DFT-PBEsol run on tungsten (W) (Im-3m, cubic), osmium replacing tungsten at the pure screw (1/2)⟨111⟩ dislocation, b = 1/2⟨111⟩, line direction ⟨111⟩, defect spacing of 8.2 Å along the line finished: distance from Os to its nearest atom (in the bulk) = 2.74 Å, Löwdin charge of Os (in the bulk) = 0.26 e
LAK on r2SCAN geometries run on indium zinc oxide (amorphous, 1 In per 5 Zn), O atom (bonded to 1 In and 3 Zn; 3.42 Å from the defect) at interstitial H (charge +1; as a hydroxyl; nearest metals Zn at 2.4 Å, Zn at 2.4 Å, Zn at 2.6 Å, Zn at 2.7 Å and Zn at 2.7 Å) (remark: such values missed their lab check; a learned potential made the glass) finished: quadrupole coupling C_Q of ¹⁷O = -1.42 MHz
PBEsol on r2SCAN+rVV10 geometries run on a free-standing (100) film of 8 cation layers cut from tetragonal (P42/nmc) ZrO2, indexed on a 3.6 × 3.6 × 5.2 Å cell, with 1 × (O added as a peroxide) on each face per 37 Å² cell (remark: not checked against measurements; it may have no barrier to the lower form; only metastable) finished: surface energy (mean of both faces, relative to the crystal and free O2 at 0 K) = 1.46 J/m2, energy relative to the bulk monoclinic (P21/c) phase and free O2 at 0 K = 503.6 meV per cation, magnitude of the difference between its faces' vacuum levels = 0.00 eV
r2SCAN + SOC run on barium cadmium germanide BaCdGe (P63/mmc, hexagonal), structure optimized with r2SCAN (remark: its Fermi surface is small, so slight doping could change this greatly) finished: product ρλ of resistivity and mean free path (constant mean free path, along a) = 166 ×10⁻¹⁶ Ω m², product ρλ of resistivity and mean free path (constant mean free path, along c) = 441 ×10⁻¹⁶ Ω m², product ρλ of resistivity and mean free path (constant mean free path, from the conductivity's mean over directions) = 210 ×10⁻¹⁶ Ω m²
rev-vdW-DF2 run on a 4-atom Ag cluster on monolayer WSe2, lowest form found, unreacted with the surface (remark: the same calculation in r2SCAN+rVV10 missed its lab check; a cluster changed between flat and heaped in this method; the flat form may be barely stable, or a saddle) finished: binding energy per atom against isolated adatoms (positive if bound) = 0.88 eV, energy to detach one atom as an isolated adatom = 1.39 eV, energy per atom relative to the bulk metal = 1.30 eV, binding energy per atom against free atoms (positive if bound) = 1.47 eV, energy to split into adsorbed clusters of 2 and 2 atoms = 1.09 eV
LC-ωPBE-D3(BJ)/SMD//B3LYP-D4 run on HCl-assisted oxidation by H2O2 in water of the Si-Ge bond in a SiH2(GeH3)-GeH3 cluster representing SiGe, 3 extra waters included explicitly, relative to the preassociated etchant at 1 M, single-step oxidation path (remark: this method missed its lab check) finished: Gibbs energy of the reactant complex relative to the separated reactants (25 °C) = 29.2 kJ/mol, Gibbs energy of the transition state relative to the separated reactants (Si-O forms, Ge-O forms, Si-Ge breaks, O-O breaks and H transfer, 25 °C) = 162.2 kJ/mol, Gibbs energy of the product complex relative to the separated reactants (25 °C) = -393.2 kJ/mol
PBEsol ΔSCF on r2SCAN+rVV10 geometries run on Si0.5Ge0.5(100)-(2×1):H with one H per dimer atom, surface Ge atom (bonded to Si and 3 Ge; 1.2 Å below the surface's top heavy atom; one of 3 alike) (remark: one random arrangement of the alloy; a 3p hole stands in for the 3d one) finished: core-level Ge 3d5/2 binding energy (from the vacuum level, calibrated to one measured line) = 33.69 eV, core-level Ge 3d5/2 binding-energy shift (relative to the substrate's own line) = 0.01 eV
DFT (r2SCAN) run on (10-10)-plane 180° domain wall of wz-MgS, zigzag-type domain wall, IDB* configuration, strained biaxially by +3% transverse to the polar axis (remark: not checked against measurements) finished: wall energy = 62.1 mJ/m², barrier for the whole wall to move one step = 124.1 mJ/m², change in polarization across the wall = 95.0 μC/cm²
RPBE//r2SCAN+rVV10 run on LaF3(0001), ligand transfer F* + Hhfac → hfac* + HF, which hands hfac to a top La atom (originally bonded to 9 F), 1.33 nm² cell (remark: r2SCAN+rVV10 missed its lab check on barriers; the barrier may be largely the molecule's release from another site; the saddle may be that of another motion) finished: activation barrier (from the adsorbed state) = 0.68 eV, transition-state energy (relative to the separated reactants) = 1.10 eV, reverse barrier (from the adsorbed products) = 0.04 eV
optB88-vdW//rev-vdW-DF2 run on SiClI3(ads) on PtSi(011) (b < a < c setting) with outermost Si layer (remark: the same calculation in rev-vdW-DF2 missed its lab check; a pose with a barely broken bond is lower; some starts fell apart, so it may be short-lived) finished: adsorption energy (negative if bound) = -0.84 eV, formation energy (against HCl(g), SiH4(g), HI(g) and H2(g)) = -3.67 eV
hybrid DFT (HSE06) run on an O vacancy near the interface of GeO2 on Ge(001), 0.1 Å into the amorphous GeO2 from interface 2, at a site bonded to 2 Ge (remark: one site in one model; one charge is only metastable; this method missed its lab check; includes rebonding) finished: mass-weighted displacement ΔQ between the charge states (0/-2) = 16.3 amu^½ Å
r2SCAN+rVV10 run on Cu (111), bare, reaction SiH3(NiPr2) → C6H16NSi* + H* (by C-H scission; SiH3(NiPr2) = (diisopropylamino)silane) at a full inhibitor layer of aniline (bound by aniline → C6H6N* + ½ H2; 5.4 per nm²), less one molecule per cell,, supercell area of 1.48 nm² finished: reacting C-H distance at the transition state = 1.81 Å, reacting H-Cu distance at the transition state = 1.98 Å, reacting C-Cu distance at the transition state = 2.19 Å
r2SCAN+rVV10//rev-vdW-DF2 run on Sc(CH3NC(CH3)NCH2) adsorbed on Al/Sc-terminated Al3Sc(111) precovered with 12.1 N per nm², 1.16 nm² cell (remark: the same calculation in rev-vdW-DF2 missed its lab check on clean surfaces; the surface itself rearranges; the layer rearranges into a lower form than its reference; the layer has a lower arrangement that the search missed; may include a further rebuilding of the surface) finished: formation energy (against Sc(s), CH4(g), NH3(g) and H2(g)) = 0.09 eV
HSE06 on r2SCAN geometries run on indium gallium oxide (amorphous, 1 In per 1 Ga), O atom (bonded to 2 In and 2 Ga at 1.86 to 2.53 Å), non-defective cell, melt-quench realization 4 (remark: such values missed their lab check; a learned potential made the glass) finished: quadrupole coupling C_Q of ¹⁷O = 4.10 MHz
RPBE//rev-vdW-DF2 run on MoF2 on Si-terminated Mo3Si(110) (remark: the same calculation in rev-vdW-DF2 missed its lab check) finished: formation energy (against Mo(s), HF(g) and H2(g)) = -0.89 eV
ωB97M-V/SMD//B3LYP-D4 run on aqueous-phase Si–H bond breaking induced by HF2⁻ in the SiH(GeH3)2–H cluster representing SiGe, with 3 extra explicit water molecules and 1 M etchant, via an associative route (remark: this method missed its lab check) finished: electronic energy of the reactant complex relative to the separated reactants = -23.6 kJ/mol, electronic energy of the first transition state relative to the separated reactants (Si-F forms) = 2.4 kJ/mol, electronic energy of the intermediate relative to the separated reactants (adduct) = 0.8 kJ/mol, electronic energy of the second transition state relative to the separated reactants (Si-H breaks and H transfer) = 29.5 kJ/mol, electronic energy of the product complex relative to the separated reactants = -84.0 kJ/mol
optB88-vdW//rev-vdW-DF2 run on MoF6(ads) → MoF5(ads) + F(ads) on MoSi2(112) (tetragonal, Si termination, H precoverage 7.3 nm⁻²), A = 1.24 nm² (remark: the same calculation in rev-vdW-DF2 missed its lab check on clean surfaces' barriers; the surface itself rearranges; the layer rearranges into a higher form than its reference, and a lower one may exist; the saddle is mainly another motion than the bond's breaking; the clean surface's value is doubtful) finished: energy of the transition state less that on the clean surface, both relative to the gas = 0.50 eV
r2SCAN+rVV10 run on (21-30)-plane 180° domain wall of wz-Al0.750Ga0.250N, IDB* wall with one kink per 2.5 unit cells, moving by kink propagation, one random alloy configuration with 216 sites finished: mean bond length of Al (inside a domain) = 1.891 Å, mean bond length of Ga (inside a domain) = 1.942 Å, mean bond length of Al (at the wall) = 1.884 Å, mean bond length of Ga (at the wall) = 1.935 Å
PBEsol ΔSCF on r2SCAN+rVV10 geometries run on bare (010) surface of NiSi (space group Pnma, b < a and b < c), surface Ni atom (bonded to H and 4 Si, and to Ge of the adsorbate; 0.3 Å above the adsorbate-free surface's top heavy atom) beside intact adsorbed GeH4, adsorption density 0.89 nm⁻² (remark: its lab check passed, but had no case like this; the thin slab distorts; the surface is metastable, as it has a lower form; partly dissociated, with a bond stretched by over 18%; its calibration, in a metal, may not carry over; at best metastable, as a reacted form is lower) finished: core-level Ni 2p3/2 binding energy (from the Fermi level, calibrated to one measured line) = 853.45 eV
HISS run on chlorine interstitial (Cl_i) in a-In-Ga-Zn-O with In:Ga:Zn = 3:2:1, site where it relaxes to chloride at q = -1, with Cl–In bonds of 2.59 and 2.86 Å, Fermi level at the CBM, referenced to ½Cl2 (remark: a learned potential made the glass; not checked against measurements; one site in one model; includes a lasting rearrangement of the glass) finished: formation energy (charge -1) = -0.56 eV
transition-state theory on RPBE//r2SCAN+rVV10 run on β-Si3N4(0001) with 6.0 OH and 6.0 NH per nm², etch step (*N)2(*NH)Si(OH) + HF(g) → (*N)2SiF(OH)···*NH2 (HF adding across the Si-N back bond (to *NH)), 1.50 nm² cell (remark: r2SCAN+rVV10 missed its lab check on barriers; the surface is metastable, as it has a lower form) finished: log10 of the rate of crossing the barrier in s⁻¹ (from the gas at 1 Torr, per free site, 25 °C) = -18.1, log10 of the rate of crossing the barrier in s⁻¹ (from the gas at 1 Torr, per free site, 250 °C) = -9.3, log10 of the rate of crossing the barrier in s⁻¹ (from the gas at 1 Torr, per free site, 600 °C) = -4.7, log10 of the rate constant of crossing the barrier in s⁻¹ (from the adsorbed state, 25 °C) = -11.9, log10 of the rate constant of crossing the barrier in s⁻¹ (from the adsorbed state, 250 °C) = -1.5
DFT (r2SCAN) run on diplatinum silicide (Pt2Si) (I4/mmm, tetragonal), Pt self-interstitial (Pt_i) (remark: this method missed its lab check on diffusion in compounds) finished: migration barrier (in the basal plane) = 1.01 eV, activation energy of diffusion, formation plus migration (in the basal plane, stoichiometric crystal at 300 °C) = 3.88 eV, migration barrier (along c) = 1.01 eV, activation energy of diffusion, formation plus migration (along c, stoichiometric crystal at 300 °C) = 3.88 eV
hybrid DFT (HSE06) run on 4H-silicon carbide, B_i migration, path: the lowest for long-range travel within one plane, charge +3 (remark: not checked against measurements) finished: migration barrier = 1.52 eV
HSE06 ΔSCF on r2SCAN geometries run on amorphous InGaZnO4 generated with a cooling rate of 3 K/ps, In atom (with a share of the trapped electrons; neighbours O at 2.14, 2.22 and 2.39 Å; nearest metal Ga at 3.22 Å; 4.11 Å from the defect) at interstitial H (charge -1; as a hydroxyl; nearest metals Ga at 2.3 Å, Ga at 2.5 Å, In at 2.7 Å, In at 2.9 Å and Ga at 2.9 Å) (remark: not checked against measurements; a learned potential made the glass; it may ionize in a larger cell; metals trap two of the electrons, and in HSE06 such forms are almost never as stable as charge +1; includes a lasting rearrangement of the glass; without the cell's charged background, about 0.2 eV higher per unit of positive charge) finished: core-level In 3d binding-energy shift (relative to its element's mean in the defect-free film) = -1.07 eV
r2SCAN+rVV10 run on bare (0001)-oriented ruthenium surface, Ga atom (in C2H6Ga; bonded to 2 C, and to 3 Ru of the surface) of the adsorbed product of the step GaMe3 → GaMe2* + Me*, adsorption density 0.99 nm⁻² (remark: the product may have lower forms) finished: shortest bond length Ga-C = 1.98 Å, longest bond length Ga-C = 1.99 Å, shortest bond length Ga-Ru (to the surface) = 2.57 Å, longest bond length Ga-Ru (to the surface) = 2.95 Å, height above the adsorbate-free surface's top heavy atom = 2.2 Å
optB88-vdW//rev-vdW-DF2 run on Cl ligand detachment on Al-terminated RuAl(100) (Al(CH3CH(CH2)CH3)Cl → Al(CH3CH(CH2)CH3) + Cl, all species adsorbed) (remark: the same calculation in rev-vdW-DF2 missed its lab check) finished: activation barrier from the adsorbed reactant = 0.53 eV
DFT (r2SCAN) run on diamond-cubic Ge (Fd-3m), interstitial H, at the measured lattice, charge +1, D3d symmetry finished: mean distance from H to 2 Ge neighbours (for the defect's H, 64-site cell, one k-point) = 1.647 Å, net spin moment = 0 μB
PBE0-D3(BJ) on r2SCAN+rVV10 geometries run on amorphous In2O3, reaction In-O + H2O → In-OH + H-O of one molecule with one In-O bond, at one 2.07 Å bond picked for a low transition state and for a low product, with the attacked In bonded to 5 O, and the leaving O to 3 In at angles of 90° and 143° to the bond (remark: a learned potential made the glass; the attacked bond doesn't fully break) finished: computed gap of the cell at Γ (in the product) = 2.79 eV
DFT (r2SCAN) run on antipolar orthorhombic (Pbca) HfO2 with Si on 9.38% of the cation sites, stress-free, one quasi-random Hf29Si3O64 cell (remark: not checked against measurements) finished: shortest edge of the pseudocubic cell = 4.980 Å, middle edge of the pseudocubic cell = 5.055 Å, longest edge of the pseudocubic cell = 5.183 Å
ωB97M(2)//PBE0-D3(BJ) run on gas-phase reaction W(OiPr)6 + NH3 → W(NH2)(OiPr)5 + iPrOH (remark: not checked against measurements) finished: reaction enthalpy at 298 K = 67.2 kJ/mol
r2SCAN+rVV10 run on otherwise H-terminated Si(110), band of the Ge-H stretch of GeH bonded to two Ge (one mode per cell) at the reacting site after the step GeH3* → GeH* + H2(g) (at two bonded surface atoms (Ge-GeH3 and Ge-H)), simulation cell of 1.3 nm² (remark: the product may have lower forms) finished: harmonic wavenumber = 1921 cm-1, anharmonic wavenumber (Morse estimate) = 1845 cm-1, harmonic wavenumber with D in place of H = 1368 cm-1
DFT (LDA) run on sphalerite-structure AlN:(Ca,Ge) with 8.33 at.% Ca and 8.33 at.% Ge relative to all cations, cell and ions relaxed to zero stress, single Al40Ca4Ge4N48 SQS cell (remark: not checked against measurements) finished: energy relative to the wurtzite phase = 30.6 meV per formula unit